formula	space group	theory	remark	formation energy per atom [eV/atom]
Pb4GeSi7	P3m1	LAK	doubtful: it includes the strain energy of another functional's geometry	0.37
TaVGe	P-62m	PET-OMat-S (machine-learned potential)	-	-0.36
Ni8As2P	C2/m	r2SCAN	-	-0.27
L12 Pt3Ag	Pm-3m	BLYP	-	0.01